Computed values

Crystal; Symmetry; System; Functional; Remark; Lowest principal value of the saddle's elastic dipole less the ground state's orientation average (positive if it expands the crystal) [eV]; Middle principal value of the saddle's elastic dipole less the ground state's orientation average (positive if it expands the crystal) [eV]; Highest principal value of the saddle's elastic dipole less the ground state's orientation average (positive if it expands the crystal) [eV]
monoclinic hafnia; P21/c; titanium diffusing interstitially, path: the lowest for long-range travel along one line, charge +2; DFT-PBEsol; "a change of spin could lower the barrier; not checked against measurements"; 0.1; 12.4; 26.3
4H-silicon carbide; -; vacancy-assisted diffusion of substitutional bismuth on silicon sites, path: the lowest for long-range travel within one plane, charge -2; DFT-r2SCAN; "a rival form or path lies close; the supercell may bias an open shell's anisotropy; not checked against measurements"; -14.2; 11.9; 33.8
wurtzite GaN; P63mc; As migration by the vacancy mechanism, path: the lowest for long-range travel, on N's site, paired with a vacancy of N, charge +1; DFT-PBEsol; "a rival form or path lies close; not checked against measurements"; -2.7; 1.6; 16.1
θ-tantalum nitride; P-6m2; vacancy-assisted diffusion of substitutional fluorine on nitrogen sites, path: the lowest for long-range travel within one plane; DFT-r2SCAN; "a rival form or path lies close; a doubtful electronic state; not checked against measurements"; 0.5; 8.1; 11.8
hexagonal close-packed titanium; -; oxygen diffusing interstitially, path: the lowest for long-range travel; DFT-PBEsol; this method missed its lab check; 1.9; 3.1; 4.9
zinc-blende AlAs; F-43m; Cu migration by the interstitial mechanism, path: the lowest for long-range travel, charge +1; DFT-PBEsol; not checked against measurements; -0.6; -0.3; -0.3
hexagonal close-packed ruthenium; -; vacancy-assisted diffusion of substitutional gallium on ruthenium sites, path: the lowest for long-range travel; RPBE; "a rival form or path lies close; the same calculation in PBEsol missed its lab check"; -1.1; 3.6; 9.7
bixbyite indium(III) oxide; Ia-3; vacancy-assisted diffusion of substitutional yttrium on indium sites, path: the lowest for long-range travel, charge -3; DFT-PBEsol; "a rival form or path lies close; not checked against measurements"; -10.8; -0.3; 7.6